Computed values

Calculations on a polar o-phase (Pca21) Hf0.5Zr0.5O2 (110) film with 8 layers of metal ions and vacuum on both sides (polar c axis, layer-by-layer Hf/Zr ordering, 2 adsorbed H2O per face per 37 Å² surface unit cell) with r2SCAN+rVV10 (remark: not checked against measurements) yield a formation energy relative to monoclinic P21/c bulk and gas-phase H2O at 0 K of 99.9 meV per cation and a bulk energy difference ΔE, parent phase minus monoclinic (P21/c) phase of 39.3 meV per cation.